DFT results

Calculations on Y3Rh2Ir in P4/mmm with r2SCAN yield a mean Y Bader volume of 14.2 Å3, a mean Rh Bader volume of 25.2 Å3 and a mean Ir Bader volume of 26.8 Å3.